Calculated properties

| crystal | space group | system | method | remark | result |
|---|---|---|---|---|---|
| ordered Sn0.1875Si0.8125 | Cm | - | r2SCAN | - | cell length a 26.11 Å; b-axis lattice constant 3.994 Å; unit-cell parameter c 6.935 Å |
| TiPd14Sn | P4/mmm | neutral Pd vacancy (site 2 of 5), 32-site supercell, all Δμ = 0 relative to the elemental phases | PBEsol | - | ΔE_f 1.41 eV |
| 4H-tin(IV) sulfide | - | Pt at the Sn position, 1-in-8 replacement | r2SCAN | doubtful: it includes the strain energy of another functional's geometry | substitutional energy 0.01 eV |
| Y2Ge3 | Immm | neutral Y interstitial, 25-atom cell | r2SCAN | - | near-Fermi-level density of states (DOS, window half-width ≈ 0.4 eV) 0.418 states/eV per atom |